Q: What does r²SCAN+rVV10 give for the reaction Si-H + H2S → Si-SH + H2 of one molecule with one Si-H bond in H<sub>12</sub>Si<sub>108</sub> model of a-Si:H with 10% H (at one 1.5 Å bond picked as typical, with the attacked Si bonded to 1 H and 3 Si, and the leaving H to 1 Si, before the molecule comes) (remark: a learned potential made the glass)?
A: The Bader effective charge of the Si being attacked is 0.65 e and the net Bader charge on the departing H is -0.62 e.

Task: estimate the r²SCAN+rVV10 result for the reaction Si-O + H2S → Si-SH + H-O of one molecule with one Si-O bond in amorphous SiOCN with 11% H (modelled as Si40O40N18C10H14) (at one 1.61 Å bond picked as typical, with the attacked Si bonded to 2 O, 1 N and 1 C, and the leaving O to 2 Si at an angle of 152° to the bond, before the molecule comes) (remark: the glass is a bond-switching model).
Answer: Bader effective charge of the Si being attacked 3.11 e and net Bader charge on the departing O -1.64 e

Q: What does r²SCAN+rVV10 give for the reaction Si-O + HF → Si-F + H-O of one molecule with one Si-O bond in amorphous CaMgSi2O6 (at one 1.67 Å bond picked as typical, with the attacked Si bonded to 4 O, and the leaving O to 2 Si and 1 Ca at angles of 88° and 111° to the bond, before the molecule comes) (remark: a learned potential made the glass)?
A: The Bader effective charge of the Si being attacked is 3.21 e and the net Bader charge on the departing O is -1.66 e.

Q: What does r²SCAN+rVV10 give for the reaction Si-O + HCl → Si-Cl + H-O of one molecule with one Si-O bond in borophosphosilicate glass with a 3:2:14 molar ratio of boron to phosphorus to silicon (model composition Si<sub>28</sub>B<sub>6</sub>P<sub>4</sub>O<sub>75</sub>) (at the TS for cleavage of one typical Si–O bond (length 1.61 Å, Si–O–Si angle 150°, Si center bound to 4 O, departing O to 2 Si)) (remark: the glass is a bond-switching model)?
A: The Bader effective charge of the Si being attacked is 3.23 e, the net Bader charge on the departing O is -1.53 e, the q<sub>Bader</sub>(Cl of the molecule) is -0.71 e and the Bader effective charge of the H atom that undergoes transfer is 0.66 e.

Task: estimate the r²SCAN+rVV10 result for the reaction Si-C + H2S → Si-SH + H-C of one molecule with one Si-C bond in OSG network (SiCOH) of composition Si<sub>32</sub>C<sub>16</sub>O<sub>48</sub>H<sub>32</sub> whose bridging units are 25% CH<sub>2</sub> (initial state with the molecule next to the bond, one site chosen for a low-lying TS, bond length 1.87 Å, attacked Si neighbors: 2 O + 2 C, leaving C neighbors: 2 H + 2 Si, angles to the bond: 109°, 110°, 111°) (remark: the glass is a bond-switching model).
Answer: Bader effective charge of the Si being attacked 3.03 e, net Bader charge on the departing C -1.45 e, q<sub>Bader</sub>(S of the molecule) 0.03 e and Bader effective charge of the H atom that undergoes transfer -0.01 e

Task: estimate the r²SCAN+rVV10 result for the reaction Si-O + HCl → Si-Cl + H-O of one molecule with one Si-O bond in borosilicate glass with an atomic ratio B:Si = 4:15 (modeled as Si<sub>30</sub>B<sub>8</sub>O<sub>72</sub>) (in the reactant complex for cleavage of one typical Si–O bond (length 1.61 Å, Si–O–Si angle 144°, Si center bound to 4 O, departing O to 2 Si)) (remark: the glass is a bond-switching model).
Answer: Bader effective charge of the Si being attacked 3.28 e, net Bader charge on the departing O -1.63 e, q<sub>Bader</sub>(Cl of the molecule) -0.36 e and Bader effective charge of the H atom that undergoes transfer 0.35 e

Task: estimate the r²SCAN+rVV10 result for the reaction Si-O + H2 → Si-H + H-O of one molecule with one Si-O bond in normal-density amorphous SiO<sub>2</sub> generated by bond switching (pre-reaction complex, site: 1.64 Å Si–O bond selected for low product energy, Si coordinated by 4 O, leaving O by 2 Si, angle to the bond 143°) (remark: the glass is a bond-switching model).
Answer: Bader effective charge of the Si being attacked 3.26 e, net Bader charge on the departing O -1.63 e, AIM charge on the attacking hydrogen atom from the reactant molecule 0.00 e and Bader effective charge of the H atom that undergoes transfer 0.01 e

Task: estimate the r²SCAN+rVV10 result for the reaction Si-CH3 + H2S → Si-SH + CH4 of one molecule with one Si-CH3 bond in porous organosilicate glass (SiCOH) with two methyl groups to three Si (modelled as Si27C18O45H54) (at one 1.84 Å bond picked for a low product, with the attacked Si bonded to 3 O and 1 C, and the leaving C to 3 H and 1 Si at angles of 109°, 111° and 113° to the bond, before the molecule comes) (remark: the glass is a bond-switching model).
Answer: Bader effective charge of the Si being attacked 3.15 e and net Bader charge on the departing C -0.76 e